crystal	space group	functional	signed inversion gap at the HSE06 level (positive if normal, negative if inverted) [eV]	HSE06 band gap including spin–orbit coupling [eV]	topological energy gap from the HSE06 hybrid functional [eV]
Bi2Se3	No. 166	HSE06 with spin-orbit coupling	-0.26	0.26	0.26
rhombohedral Sb	No. 166	HSE06 with spin-orbit coupling	-1.67	0.00	0.00